Calculated properties

tetragonal La5HgTe4 (I4/m, no. 87) by r2SCAN+rVV10 → electric field gradient (EFG) V_zz at mercury nuclei -6.01 ×10²¹ V/m², electric field gradient asymmetry η at the mercury nucleus 0.00, absolute value of eQV_zz/h at the mercury nucleus 56.3 MHz, highest-frequency Hg NQR line 28.1 MHz